Calculations on Mn₂Pd₃Sn (C2/m) with r2SCAN meta-GGA (remark: metallic, and in good metals electrons carry most of the heat) yield a ratio of bulk modulus to shear modulus of 3.12, a longitudinal elastic wave velocity (vl) of 4.54 km s⁻¹, a transverse elastic wave velocity vt of 2.15 km s⁻¹, an average acoustic velocity of 2.42 km s⁻¹, a Debye temperature θD of 287 K and a minimal lattice thermal conductivity (k_min) of 0.78 W/m·K. With r2SCAN meta-GGA, we obtain for V₅Ni₄Pt (P4/mmm) (remark: metallic, and in good metals electrons carry most of the heat) a ratio of bulk modulus to shear modulus of 2.14, a longitudinal elastic wave velocity (vl) of 6.02 km s⁻¹, a transverse elastic wave velocity vt of 3.23 km s⁻¹, an average acoustic velocity of 3.60 km s⁻¹, a Debye temperature θD of 465 K and a minimal lattice thermal conductivity (k_min) of 1.3 W/m·K. With r²SCAN+rVV10, we obtain for YInS₂ (R3m) a ratio of bulk modulus to shear modulus of 2.06, a longitudinal elastic wave velocity (vl) of 4.07 km s⁻¹, a transverse elastic wave velocity vt of 2.21 km s⁻¹, an average acoustic velocity of 2.47 km s⁻¹, a Debye temperature θD of 250 K and a minimal lattice thermal conductivity (k_min) of 0.55 W/m·K. Calculations on BaCa₂LaAu₄ (R3̄m) with r2SCAN meta-GGA (remark: metallic, and in good metals electrons carry most of the heat) yield a ratio of bulk modulus to shear modulus of 2.46, a longitudinal elastic wave velocity (vl) of 2.70 km s⁻¹, a transverse elastic wave velocity vt of 1.39 km s⁻¹, an average acoustic velocity of 1.56 km s⁻¹, a Debye temperature θD of 154 K and a minimal lattice thermal conductivity (k_min) of 0.34 W/m·K. With r2SCAN meta-GGA, we obtain for ZrCoIn5 (P4/mmm) (remark: metallic, and in good metals electrons carry most of the heat) a ratio of bulk modulus to shear modulus of 2.22, a longitudinal elastic wave velocity (vl) of 4.21 km s⁻¹, a transverse elastic wave velocity vt of 2.23 km s⁻¹, an average acoustic velocity of 2.50 km s⁻¹, a Debye temperature θD of 270 K and a minimal lattice thermal conductivity (k_min) of 0.64 W/m·K. Calculations on La₃Ag₂Au₄ (C2/m) with r2SCAN meta-GGA (remark: metallic, and in good metals electrons carry most of the heat) yield a ratio of bulk modulus to shear modulus of 4.82, a longitudinal elastic wave velocity (vl) of 2.97 km s⁻¹, a transverse elastic wave velocity vt of 1.20 km s⁻¹, an average acoustic velocity of 1.36 km s⁻¹, a Debye temperature θD of 139 K and a minimal lattice thermal conductivity (k_min) of 0.36 W/m·K. With r2SCAN meta-GGA, we obtain for RuRh₅B₄ (C2/m) (remark: metallic, and in good metals electrons carry most of the heat) a ratio of bulk modulus to shear modulus of 2.50, a longitudinal elastic wave velocity (vl) of 6.37 km s⁻¹, a transverse elastic wave velocity vt of 3.25 km s⁻¹, an average acoustic velocity of 3.65 km s⁻¹, a Debye temperature θD of 487 K and a minimal lattice thermal conductivity (k_min) of 1.4 W/m·K. With r²SCAN+rVV10, we obtain for AgCd₂GaSe₄ (Cm) a ratio of bulk modulus to shear modulus of 3.62, a longitudinal elastic wave velocity (vl) of 3.53 km s⁻¹, a transverse elastic wave velocity vt of 1.59 km s⁻¹, an average acoustic velocity of 1.79 km s⁻¹, a Debye temperature θD of 179 K and a minimal lattice thermal conductivity (k_min) of 0.42 W/m·K. Calculations on Ba₄IrGa₃ (Pmm2) with r2SCAN meta-GGA (remark: metallic, and in good metals electrons carry most of the heat) yield a ratio of bulk modulus to shear modulus of 2.50, a longitudinal elastic wave velocity (vl) of 2.63 km s⁻¹, a transverse elastic wave velocity vt of 1.35 km s⁻¹, an average acoustic velocity of 1.51 km s⁻¹, a Debye temperature θD of 139 K and a minimal lattice thermal conductivity (k_min) of 0.29 W/m·K. Calculations on Nb₂RhAu₂ (Immm) with r2SCAN meta-GGA (remark: metallic, and in good metals electrons carry most of the heat) yield a ratio of bulk modulus to shear modulus of 3.86, a longitudinal elastic wave velocity (vl) of 4.46 km s⁻¹, a transverse elastic wave velocity vt of 1.96 km s⁻¹, an average acoustic velocity of 2.21 km s⁻¹, a Debye temperature θD of 258 K and a minimal lattice thermal conductivity (k_min) of 0.72 W/m·K. With r2SCAN meta-GGA, we obtain for La₃RhPd₂In₃ (P6̄2m) (remark: metallic, and in good metals electrons carry most of the heat) a ratio of bulk modulus to shear modulus of 3.61, a longitudinal elastic wave velocity (vl) of 3.69 km s⁻¹, a transverse elastic wave velocity vt of 1.66 km s⁻¹, an average acoustic velocity of 1.87 km s⁻¹, a Debye temperature θD of 194 K and a minimal lattice thermal conductivity (k_min) of 0.47 W/m·K. Calculations on Mg₂Nb₂VO₈ (C2/c) with r²SCAN+U yield a ratio of bulk modulus to shear modulus of 2.24, a longitudinal elastic wave velocity (vl) of 7.15 km s⁻¹, a transverse elastic wave velocity vt of 3.78 km s⁻¹, an average acoustic velocity of 4.23 km s⁻¹, a Debye temperature θD of 563 K and a minimal lattice thermal conductivity (k_min) of 1.6 W/m·K. Calculations on Ca₃Sn₂N₂ (I4/mmm) with r2SCAN meta-GGA (remark: metallic, and in good metals electrons carry most of the heat) yield a ratio of bulk modulus to shear modulus of 1.42, a longitudinal elastic wave velocity (vl) of 5.32 km s⁻¹, a transverse elastic wave velocity vt of 3.21 km s⁻¹, an average acoustic velocity of 3.55 km s⁻¹, a Debye temperature θD of 389 K and a minimal lattice thermal conductivity (k_min) of 0.89 W/m·K. With r2SCAN meta-GGA, we obtain for Mg₄RhIrSn₂ (P6̄m2) (remark: metallic, and in good metals electrons carry most of the heat) a ratio of bulk modulus to shear modulus of 2.08, a longitudinal elastic wave velocity (vl) of 4.82 km s⁻¹, a transverse elastic wave velocity vt of 2.61 km s⁻¹, an average acoustic velocity of 2.91 km s⁻¹, a Debye temperature θD of 323 K and a minimal lattice thermal conductivity (k_min) of 0.78 W/m·K. Calculations on HfNiZn₁₁ (C2/m) with r2SCAN meta-GGA (remark: metallic, and in good metals electrons carry most of the heat) yield a ratio of bulk modulus to shear modulus of 1.86, a longitudinal elastic wave velocity (vl) of 4.78 km s⁻¹, a transverse elastic wave velocity vt of 2.67 km s⁻¹, an average acoustic velocity of 2.97 km s⁻¹, a Debye temperature θD of 367 K and a minimal lattice thermal conductivity (k_min) of 0.96 W/m·K. With r2SCAN meta-GGA, we obtain for Ca₂Co₂Ge₂N (C2/m) (remark: metallic, and in good metals electrons carry most of the heat) a ratio of bulk modulus to shear modulus of 1.58, a longitudinal elastic wave velocity (vl) of 5.42 km s⁻¹, a transverse elastic wave velocity vt of 3.18 km s⁻¹, an average acoustic velocity of 3.52 km s⁻¹, a Debye temperature θD of 413 K and a minimal lattice thermal conductivity (k_min) of 1.0 W/m·K.